Simulation summary

When Bi2Cl4HgSe2 (C2/m, #12) is calculated with DD-RSH-CAM with spin-orbit coupling, the calculated band gap is 2.75 eV.

We ran HSE06 on LiIn(TeO3)2 (P3) and found that its calculated band gap is 5.00 eV.